First-principles data

PBEsol run on N diffusion along the fcc Rh Σ3[11̄0](112) STGB (remark: the same calculation in r2SCAN missed its lab check) finished: total activation energy for diffusion along [11̄0] = 0.39 eV, total activation energy for diffusion along [111̄] = 1.53 eV, activation energy in the easiest direction minus the bulk value = -1.00 eV, activation enthalpy of s·δ·D_gb relative to volume diffusion, lowest-energy direction = -1.74 eV
r²SCAN with semicore states run on amorphous 1:3:2 indium-gallium-zinc oxide, Ga atom (bonded to 4 O at 1.81 to 1.88 Å) (the 2nd highest in coupling of 3 such), defect-free, melt-quenched sample 6 (remark: such values missed their lab check; a learned potential made the glass) finished: ⁷¹Ga quadrupole coupling C_Q (eQV_zz/h) = 16.2 MHz
r²SCAN ΔSCF on r²SCAN+rVV10 geometries run on hydroxylated hexagonal La₂O₃(0001) surface at a coverage of 10.0 OH nm⁻², surface O atom (bonded to 5 La; 3.3 Å below the adsorbate-free surface's top heavy atom; one of 2 alike) beside reacted H2S (split into SH (on La) and H (on O)), areal coverage of 0.83 per square nanometer (remark: its lab check passed, but had no case like this; one of several forms of this termination; the surface is metastable, as it has a lower form; the substrate's O line converged slowly; other products may be lower) finished: initial-state term of ΔE_B(O 1s) relative to the substrate line = -0.10 eV
optB88-vdW//rev-vdW-DF2 run on conversion of the ethyl ligand to ethylidene, Ru(C2H5)Cp(CO)2* → Ru(CH3CH)Cp(CO)2* + H*, on Ru(101̄5) bearing 8.9 NH per nm², lateral cell area: 1.69 nm² (remark: the same calculation in rev-vdW-DF2 missed its lab check on clean surfaces' barriers; it binds differently on the clean surface) finished: transition-state destabilization relative to the clean surface, both energies referenced to the gas (positive = less stable) = 1.33 eV
r2SCAN run on amorphous In-Ga-Zn oxide (In:Ga:Zn = 3:1:2), O atom (bonded to 3 In; 2.83 Å from the defect) at interstitial H (charge -1; as a hydroxyl; nearest metals Ga at 2.6 Å, In at 2.7 Å, In at 2.7 Å, Zn at 2.8 Å and Zn at 2.8 Å) (remark: such values missed their lab check; a learned potential made the glass; metals trap two of the electrons, and in HSE06 such forms are almost never as stable as charge +1; includes a lasting rearrangement of the glass) finished: ¹⁷O NMR quadrupolar coupling parameter C_Q = 4.84 MHz, quadrupolar asymmetry parameter η_Q = 0.59
rev-vdW-DF2 run on CuI adsorbate on Al/Cu-terminated θ-phase CuAl₂(101) finished: change in zero-point vibrational energy (ZPVE) upon adsorption = 0.02 eV, Bader charge on the adsorbate (net) = -1.32 e, Δφ on adsorption at 1.41 nm² per adsorbate = -0.03 eV, highest harmonic vibrational frequency of the adsorbate = 174 1/cm
ωB97M-V/SMD//B3LYP-D4 run on Sn–N bond cleavage in Sn(OH)₃-NHSn(OH)₃ (a cluster model of an oxidized tin nitride surface) by HF₂⁻ in aqueous solution, 1 M etchant, 3 more waters treated explicitly, bond from the metal to the incoming group forms first (remark: this method missed its lab check; the metal has fewer neighbors than in many solids, so may react far more easily than its film; the metal may hold too few waters; ωB97M-V's barriers on metals are below measured ones; forms with a further bridge, which can be much lower, were left out) finished: in vacuo electronic energy contribution to the free energy of activation at 25 °C = 64.4 kJ/mol, solvation contribution to the Gibbs free energy of activation (implicit solvent, 25 °C) = 13.3 kJ/mol, ZPE contribution to ΔG‡ at 25 °C = -4.6 kJ/mol, thermal enthalpy term in the activation free energy at 25 °C = 1.2 kJ/mol, entropic component of the activation free energy (−TΔS, 25 °C) = -3.1 kJ/mol
HSE06 run on C [Fd3̄m], In substitutional (InC), charge +1, spin 1, about C3v symmetry, nucleus: C with 4 C at 1.52 to 1.55 Å, 2.28 Å from the atom with the most spin, mean of 6 alike finished: smallest-magnitude principal value of the ¹³C hyperfine tensor = 8.74 MHz, middle principal component of the carbon-13 HFC tensor (ordered by magnitude) = 8.89 MHz, A(¹³C) principal value (largest in magnitude) = 17.2 MHz, core-polarization correction to the ¹³C Fermi-contact hyperfine coupling = -2.74 MHz